Computed values

1. monoclinic In$_{3}$N$_{2}$P (Cc), Se$_\text{P}$, 1 out of 6: BEEF-vdW calculated gap between filled and empty levels 0.000 eV
2. V2GeO6 (C2/m), (100) surface, 13.8 Å film: HSE06 hybrid DFT (remark: doubtful) electron affinity 7.46 eV
3. monoclinic Ca$_{3}$Hf$_{2}$SnN$_{6}$ (C2/m): LAK energy of formation -1.35 eV per atom
4. hexagonal Sc$_{3}$NiAl$_{3}$Si$_{2}$ (P$\bar{6}$2m): PET-OMat-S (machine-learned potential) energy of formation -0.74 eV per atom
5. trigonal HfZrPtTe$_{6}$ (P3m1): r2SCAN meta-GGA density of states within about 0.4 eV of the Fermi level 0.236 states/eV per atom
6. (10$\bar{1}$0)-oriented hexagonal HfPdAs surface (P$\bar{6}$2m), t$_{film}$ = 5.7 Å: DFT (PBEsol) work function 3.81 eV
7. Pd$_{8}$Ag, (100) thin film, around 8 Å thick, {110} surface in the parent cubic setting, substitutional Au on the outermost Pd sites: r2SCAN meta-GGA calculated band gap 0.00 eV
8. TaNbAgS$_{4}$, neutral Ag$_\text{Nb}$ in a sheet, 28-atom supercell, referenced to the pure elements: HSE06 hybrid DFT (remark: doubtful: it includes the strain energy of another functional's geometry) defect formation energy 5.00 eV
9. rhombohedral Fe$_{6}$Co (R$\bar{3}$): EAM (force field) lowest optical phonon at the zone centre (negative if imaginary) 113.6 cm⁻¹
10. rhombohedral Nb$_{2}$V$_{2}$C$_{3}$ (R3m), W$_\text{Nb}$ (6-fold site), 1 out of 8: optB86b-vdW density of states within about 0.4 eV of the Fermi level 0.573 states/eV per atom
11. AlB2-type vanadium diboride, Te$_\text{B}$, 6.25% Te substitution: HSEsol density of states within about 0.4 eV of the Fermi level 0.386 states/eV per atom
12. SrZn3Ga (I4mm), Ge substituting for Ga, 1 in 5: r2SCAN meta-GGA density of states within about 0.4 eV of the Fermi level 0.384 states/eV per atom
13. tetragonal Au$_{3}$Cu (I4/mmm): DFT (PBEsol) energy of formation -0.02 eV per atom [measured: Au3Cu (phase not stated): formation enthalpy = -16.1 kJ/mol (298 K)]
14. hexagonal Hf$_{3}$Zr$_{3}$CoSb$_{2}$ (P$\bar{6}$2m), Sc$_\text{Hf}$, 16.7% Sc substitution: WC density of states within about 0.4 eV of the Fermi level 0.900 states/eV per atom
15. tetragonal Pt$_{5}$InBi (P4/mmm), Cd$_\text{Bi}$, 1 out of 4: DFT (PBEsol) substitution energy 0.31 eV
16. tetragonal ordered In$_{0.2}$Al$_{0.8}$P$_{0.2}$Sb$_{0.8}$ (I$\bar{4}$): WC mean electron mass 0.30 electron masses
17. orthorhombic W$_{5}$TaMo$_{3}$ (Imm2): DFT (PBEsol) density of states within about 0.4 eV of the Fermi level 0.468 states/eV per atom, energy of mixing from W5Mo4 and W5Ta4 in the I4/mmm structure -35.38 meV/atom
18. (001)-oriented monoclinic FeCo$_{2}$ surface (C2/m), t$_{film}$ = 15.8 Å: HSE06 hybrid DFT density of states within about 0.2 eV of the Fermi level 0.326 states/eV per atom, spin polarisation near the Fermi level -28.85 %, largest spin moment on one atom 3.168 μB
19. (11$\bar{2}$0)-oriented hexagonal PdWP$_{2}$ surface (P6$_{3}$/mmc), t$_{film}$ = 8.5 Å: HSE06 hybrid DFT (remark: doubtful: it includes the strain energy of another functional's geometry) surface energy 1.86 J/m²
20. Mn6Co5Ni (Immm): HISS density of states within about 0.4 eV of the Fermi level 0.503 states/eV per atom, spin polarisation near the Fermi level -65.64 %, largest spin moment on one atom 3.758 μB
21. monoclinic NbCrMo$_{4}$ (P2/m): HSE06 hybrid DFT volume 15.1 Å³ per atom
22. tetragonal LaAg$_{2}$Al$_{2}$ (I4/mmm): DFT (PBEsol) density of states within about 0.4 eV of the Fermi level 0.644 states/eV per atom
23. (10$\bar{1}$1)-oriented rhombohedral Ag$_{2}$CuAl$_{2}$ surface (R$\bar{3}$m), t$_{film}$ = 9.9 Å: EAM (force field) (remark: doubtful: the cells may differ in a second way, such as a distortion that only some of them made, so their differences needn't come from the stated change) surface energy 1.18 J/m²
24. orthorhombic Ca$_{2}$Pt$_{4}$GaSi$_{3}$ (C222), Al$_\text{Si}$ (5-fold site), 1 out of 9: DFT (PBEsol) density of states within about 0.4 eV of the Fermi level 0.471 states/eV per atom
25. Y5PdIn4 (P4/mmm): DFT (PBEsol) energy of formation -0.62 eV per atom
26. V6Ir3Rh (Amm2): MACE-MPA-0 (machine-learned potential) bulk modulus 204 GPa
27. monoclinic VPt$_{4}$S$_{3}$Se$_{7}$ (Cm), Bi$_\text{Pt}$ (site 4 of 4), 12.5% Bi substitution: HSE12s (remark: doubtful: the cells may differ in a second way, such as a distortion that only some of them made, so their differences needn't come from the stated change) net spin moment of the cell 2.93 μB, largest spin moment on one atom 1.882 μB
28. orthorhombic ordered Ga$_{0.125}$Al$_{0.875}$Sb$_{0.5}$As$_{0.5}$ (Pmm2): HSE06 hybrid DFT calculated band gap 1.27 eV
29. Cu2CrSe4, Al substituting for Cu in a sheet, 1 in 8: HSE06 hybrid DFT net spin moment of the cell 2 μB, largest spin moment on one atom 2.295 μB
30. ScAu (Pm-3m): HSE06 hybrid DFT density of states within about 0.4 eV of the Fermi level 0.504 states/eV per atom
31. (010)-oriented monoclinic Ba$_{3}$Mg$_{2}$As$_{4}$ surface (C2/m), t$_{film}$ = 4.5 Å: r2SCAN meta-GGA mean distance to the nearest neighbour 2.740 Å, distance between the film's outermost nuclei 3.016 Å, shortest distance between two atoms 2.405 Å
32. SrMg2In6 (Immm): r2SCAN meta-GGA lattice constant a 4.552 Å, lattice constant b 8.087 Å, lattice constant c 13.49 Å, density 5.519 g/cm³, mean distance to the nearest neighbour 2.951 Å, shortest distance between two atoms 2.853 Å